Calculated properties

- Cl2PtTe [P-1], sheet, 4-layer stack: TASK ionization potential (IP) 7.12 eV
- Mg2N2Zn [C2/m]: LDA calculated widest band gap in the vicinity of the Fermi level 0.624 eV, calculated energy gap between occupied and unoccupied states 0.624 eV
- CdCu2GeS2Te2 [Fmm2], O on the S site, 1-in-8 replacement: HSE06 calculated widest band gap in the vicinity of the Fermi level 0.712 eV, calculated energy gap between occupied and unoccupied states 0.712 eV
- FeO6RuSr(11-20) surface [P312], 7.6 Å thick layer: r²SCAN+rVV10 ionization potential (IP) 6.20 eV
- NbMo2Se6 [Cm], sheet, 1 layer: HSEsol calculated bandgap energy 0.00 eV
- C2PSc6Se3 [P-1], neutral Sc self-interstitial, 36-atom host supercell: r²SCAN+D3(BJ)-ATM density of states within about 0.4 eV of the Fermi energy 0.344 states/eV per atom
- PtPd8Sn2, (001) film, about 12 Å thick (on the ordered crystal's own axes), with Au for the outermost Pd: HSE06 calculated bandgap energy 0.00 eV
- CaWO4 [I41/a], Ru substituting for Ca, 25% Ru: PBEsol net spin magnetic moment per cell 4 Bohr magnetons, largest on-site spin moment 2.995 Bohr magnetons
- ZrPo [P63/mmc], (10-10) surface, 13.0 Å film: PBEsol work function Φ 3.59 eV
- MgCdSe2 [Cm], Ag substituting for Cd (site 2 of 2), 1 in 8: BLYP+D3(BJ) (remark: doubtful: the moment doesn't fit the electron count, so bands are partly filled on this k-mesh) net spin magnetic moment per cell 0.855 Bohr magnetons, largest on-site spin moment 0.172 Bohr magnetons
- stannite CdCu2Se4Sn [I-42m], Rh on the Sn site, 1-in-4 replacement: r2SCAN calculated energy gap between occupied and unoccupied states 0.000 eV
- BaCa2MgO8Si2 [P-3]: r2SCAN CBM effective mass 0.43 m_e
- β-O5V2, Br on the O site (site 5 of 5), 1-in-20 replacement: r²SCAN+D3(BJ) (remark: doubtful: differences from other cells or methods may come from unequal k-meshes, smearings or other settings) largest on-site spin moment 0.231 Bohr magnetons
- SSbU(1 0 0) surface [P4/nmm], 4.0 Å thick layer: HSE06 (remark: doubtful: it includes the strain energy of another functional's geometry) surface energy per unit area 0.51 J m-2
- TaSn3SSe7 [Pm], sheet, 2 layers: rVV10 calculated bandgap energy 0.00 eV
- K4Ag2SbBi [Amm2]: BEEF-vdW V/N 37.4 Å^3/atom
- Ga4InN4Sb [Cm]: PET-OMat-S (machine-learned potential) enthalpy of formation -0.11 eV per atom
- Ca2Pt6Si3 [P31m], neutral Pt-site vacancy (10-fold site), 33-atom host supercell: HSE06 density of states within about 0.4 eV of the Fermi energy 0.304 states/eV per atom
- CuHfMgZn [F-43m], neutral Mg-site vacancy, 32-atom host supercell: r²SCAN+SOC density of states within about 0.4 eV of the Fermi energy 0.362 states/eV per atom
- Hf3In3Zr(0001) surface [P6_3/m], 10.0 Å thick layer: PBEsol work function Φ 4.25 eV
- CsCl-type CuPd, Si on the Pd site, 1-in-16 replacement: r2SCAN lattice parameter a 2.971 angstrom, mean distance between the dopant and its 8 nearest neighbours 2.502 angstrom, per-atom volume change ΔV/V_0 -0.850 %
- K2HfTiS4 [P2/m]: PBEsol density of states within about 0.4 eV of the Fermi energy 0.519 states/eV per atom, excess enthalpy over a mechanical mixture of R-3m KHfS2 and R-3m KTiS2 -7.585 meV per atom
- Sb2SnTi6(10-10) surface [P-62m], 6.2 Å thick layer: LDA calculated bandgap energy 0.00 eV
- Br3CsMg(10-10) surface [P6_3/mmc], 19.6 Å thick layer: LDA (remark: doubtful: it includes the strain energy of another functional's geometry) surface energy per unit area 0.12 J m-2
- Al4CuNi3 [Im-3m], Cd on the Al site, 1-in-16 replacement: HSE06 (remark: doubtful) ΔE_sub 1.58 eV
- Bi2I2STe [Pm], sheet, 2-layer stack: TASK (remark: doubtful) ionization potential (IP) 6.46 eV
- AsGe2Hg2P3 [C2]: SevenNet-l3i5+D3(BJ) (machine-learned potential) enthalpy of formation 0.07 eV per atom
- CuPd3Y4 [Pmm2], Sc on the Y site (next to 7 Pd), 1-in-16 replacement: PBEsol ΔE_sub 0.21 eV
- Cd6ZnHgS6Te2 [P1]: SevenNet-l3i5 (machine-learned potential) G_VRH 13.93 GPa, isotropic Young's modulus in the Voigt–Reuss–Hill (VRH) scheme 38.11 GPa, maximum zone-centre phonon frequency ω_max of the modelled cell 263.9 cm⁻¹, excess enthalpy over a mechanical mixture of Cm Cd3ZnS3Te and Cm Cd3HgS3Te -0.708 meV per atom, Poisson's ratio (Voigt–Reuss–Hill average) 0.368, polycrystalline P-wave velocity 3.590 km s⁻¹
- beta-As2Te3, Lu on the Te site (3-fold site), 1-in-21 replacement: r²SCAN+D3(BJ) calculated widest band gap in the vicinity of the Fermi level 0.529 eV, calculated energy gap between occupied and unoccupied states 0.000 eV; vs lab value: undoped As2Te3 (C2/m): band gap = 1.0 eV (298 K)
- MgIrO4 [Pnc2], S substituting for O (next to 2 Ir and 1 Mg), 1 in 16: SevenNet-l3i5 (machine-learned potential) ΔE_sub 2.05 eV
- ordered In0.75Ga0.25As [Cm], Pb on the Ga site (site 1 of 2), 1-in-6 replacement: HISS (remark: doubtful) net spin magnetic moment per cell 0.500 Bohr magnetons, largest on-site spin moment 0.067 Bohr magnetons